{"compound": "LiCrB₂O₅(OH)", "space_group": "Cc", "method": "r2SCAN+U", "net magnetic moment μ [μB per atom]": 0.18}
{"compound": "orthorhombic LiMnO₂", "observed": "density = 4.2 g/cm³ (orthorhombic)", "method": "r2SCANh", "theoretical minimum vertical gap between the valence and conduction bands [eV]": 2.86, "mass per unit volume [g/cm^3]": 4.29}
{"compound": "Ti₃V₂Os₃ intermetallic", "space_group": "R3̄m", "method": "OFR2", "formation enthalpy [eV/atom]": -0.55}
{"compound": "Co2As", "space_group": "Pnma", "method": "r²SCAN", "shear modulus G [GPa]": 60, "Young's modulus E [GPa]": 160}
{"compound": "copper platinum molybdenum sulfide CuPtMo₂S₆", "space_group": "P3̄m1", "method": "r2SCAN+rVV10", "mass per unit volume [g/cm^3]": 6.13, "density of states at the Fermi level [per eV per atom]": 0.18}
{"compound": "magnesium manganese vanadium oxide Mg₇MnV₂O₁₀", "space_group": "C2/m", "method": "r2SCAN+U", "maximum atomic magnetic moment μ_max [μ_B]": 4.18, "saturation magnetic polarisation J_s [T]": 0.00, "energy by which FM order is favored over the best competing order [meV per magnetic atom]": -148}
{"compound": "Fe4GaS8", "space_group": "F-43m", "method": "GGA-PBEsol", "mass per unit volume [g/cm^3]": 4.61, "E_hull (compound itself excluded from the hull) [meV per atom]": 153, "density of states at the Fermi level [per eV per atom]": 0.60}
{"compound": "lanthanum yttrium germanide La₅YGe₄", "space_group": "R3̄", "method": "r²SCAN", "mass per unit volume [g/cm^3]": 5.98, "E_hull (compound itself excluded from the hull) [meV per atom]": 44, "E_coh per atom [eV/atom]": 4.81, "density of states at the Fermi level [per eV per atom]": 0.40}
{"compound": "BiB₄N₄", "space_group": "P3̄", "method": "vdW-DF3-opt2", "volume per atom [Å³/atom]": 12.2}
{"compound": "CoTi₃Se₆S₂", "space_group": "C2/m", "method": "r2SCAN+rVV10", "B_0 [GPa]": 37}
{"compound": "Ti2AuZnSb3", "space_group": "P21/m", "method": "r2SCAN+rVV10", "volume per atom [Å³/atom]": 20.1}
{"compound": "CaMo3P", "space_group": "P-6m2", "method": "r²SCAN", "theoretical band gap E_g [eV]": 0.00}
{"compound": "MgF2", "space_group": "Pa-3", "observed": "MgF2 (P42/mnm): band gap = 12.2 eV", "method": "r2SCAN0", "theoretical band gap E_g [eV]": 10.95}
{"compound": "titanium gallium boride Ti₄GaB₆", "space_group": "Cmmm", "method": "the RPA on formation and cohesion (on r2SCAN's orbitals)", "remark": "from hcp Ti", "ΔE_f^RPA [eV/atom]": -0.89}
{"compound": "Cr₂Ti₃SiO₁₀", "space_group": "C2", "method": "HSE", "volume per atom [Å³/atom]": 11.7}
{"compound": "manganese aluminum silicide MnAlSi", "space_group": "P4/nmm", "method": "r²SCAN", "shear modulus G [GPa]": 81, "Young's modulus E [GPa]": 203}
{"compound": "SrIr5Ge3", "space_group": "P63/m", "method": "PET-MAD, harmonic, on a structure that the potential relaxed and DFT didn't", "wavenumber of the lowest-lying q = 0 optical phonon computed with an ML potential (negative for an unstable mode) [cm⁻¹]": 43, "maximum phonon frequency at Γ from a machine-learned interatomic potential (no NAC) [cm⁻¹]": 273, "lowest cell-doubling zone-boundary phonon frequency (MLIP, imaginary modes shown as negative) [cm⁻¹]": 24, "largest imaginary phonon frequency from a machine-learning potential (given as negative, 0 if none) [cm⁻¹]": 0, "highest phonon frequency from a machine-learned interatomic potential [cm⁻¹]": 273, "mean phonon frequency ⟨ω⟩ (MLIP) [cm⁻¹]": 150}
{"compound": "strontium yttrium sulfide SrY₂S₄", "space_group": "C2/m", "method": "r²SCAN", "net magnetic moment μ [μB per atom]": 0.00}
{"compound": "BaNi₂Cu₂Au₂ZnSn₂", "space_group": "Immm", "method": "r²SCAN", "net magnetic moment μ [μB per atom]": 0.00}
{"compound": "Li₂(B₂H₇)(BH₄)", "space_group": "P1", "method": "r²SCAN", "B_0 [GPa]": 13}
{"compound": "strontium cadmium aluminum fluoride SrCdAlF₇", "space_group": "P4mm", "method": "r²SCAN", "formation enthalpy [eV/atom]": -3.46}
{"compound": "manganese niobium oxide Mn₂Nb₂₀O₁₇", "space_group": "I4/mmm", "method": "r²SCAN", "B_0 [GPa]": 219}
{"compound": "LaFe4Ga8", "space_group": "I4/mmm", "method": "r²SCAN", "volume per atom [Å³/atom]": 15.4}
{"compound": "Hf₂CO₂", "space_group": "Pmn2₁", "method": "r2SCAN+rVV10", "mass per unit volume [g/cm^3]": 10.80, "E_hull (compound itself excluded from the hull) [meV per atom]": 70, "E_coh per atom [eV/atom]": 8.05, "density of states at the Fermi level [per eV per atom]": 0.05}